* Nb2N (niobium subnitride) (space group P-31m, no. 162), vacancy-mediated palladium diffusion, occupying the Nb lattice site, associated with a missing Nb atom: r2SCAN meta-GGA (remark: not checked against measurements; activation energies built on it missed their lab check) migration barrier (within the (001) plane) 3.11 eV, upper bound on the migration barrier (in all three dimensions) 3.24 eV, top of the highest hop in which the guest moves (above the lowest guest-vacancy pair) 0.91 eV
* HfC (hafnium(IV) carbide) (space group Fm-3m, no. 225), vacancy-mediated palladium diffusion, occupying the C lattice site, associated with a missing C atom: optB86b-vdW on r2SCAN geometries (remark: not checked against measurements; activation energies built on it missed their lab check) migration barrier (in all three dimensions) 3.61 eV, top of the highest hop in which the guest moves (above the lowest guest-vacancy pair) 1.90 eV
* Ta2AlC (space group P63/mmc, no. 194), vacancy-mediated beryllium diffusion, occupying the Al lattice site, associated with a missing Al atom: optB86b-vdW on r2SCAN geometries (remark: not checked against measurements; activation energies built on it missed their lab check) migration barrier (within the (001) plane) 0.68 eV, top of the highest hop in which the guest moves (above the lowest guest-vacancy pair) 0.59 eV
* Ti (space group P63/mmc), Zn migration by the interstitial mechanism: PBEsol on r2SCAN geometries (remark: not checked against measurements; activation energies built on it missed their lab check) migration barrier (in all three dimensions) 0.50 eV, migration barrier as a true interstitial, never resting on a host atom's site 0.11 eV
* TiSi2 (space group Cmcm), Ga migration by the vacancy mechanism, on Si's site, paired with a vacancy of Si, axes a < c < b: r2SCAN meta-GGA (remark: not checked against measurements; activation energies built on it missed their lab check) migration barrier (along [100]) 0.87 eV, upper bound on the migration barrier (within the (010) plane) 0.88 eV, upper bound on the migration barrier (in all three dimensions) 1.92 eV, top of the highest hop in which the guest moves (above the lowest guest-vacancy pair) 0.61 eV
* Mo3Al (space group Pm-3n, no. 223), vacancy-mediated copper diffusion, occupying the Mo lattice site, associated with a missing Mo atom: RPBE on r2SCAN geometries (remark: not checked against measurements; an upper bound; activation energies built on it missed their lab check) migration barrier (along [010]) 2.98 eV, upper bound on the migration barrier (in all three dimensions) 3.14 eV, top of the highest hop in which the guest moves (above the lowest guest-vacancy pair) 1.66 eV
* VN (vanadium(III) nitride) (space group P-6m2, no. 187), diffusion of interstitial tantalum: RPBE on r2SCAN geometries (remark: not checked against measurements; a lower path may be missing) migration barrier (within the (001) plane) 3.35 eV, solution energy at the highest saddle (against bulk Ta) 12.51 eV
* hafnon (hafnium(IV) silicate), diffusion of interstitial silver, path: the lowest for long-range travel along one line, charge 0: r2SCAN meta-GGA (remark: not checked against measurements) migration barrier 0.08 eV